Calculated properties

Crystal	Symmetry	Case	Method	Remark	Density of states N(E) averaged over approximately E$_{F}$ ± 0.2 eV [states/eV per atom]
Sr2AgO4	I4/mmm	(001) surface, 12.5 Å film	vdW-DF	doubtful	0.296
NbS2	P42/mnm	(100) surface, 9.0 Å film	DFT (PBE)	-	0.875
TiNiGe2	Pmn21	(110) surface, 9.8 Å film	r2SCAN meta-GGA	-	0.578
(111) delta-TiH$_{2}$ surface	Fm$\bar{3}$m, no. 225	film thickness 17.9 Å	optB88-vdW	-	0.686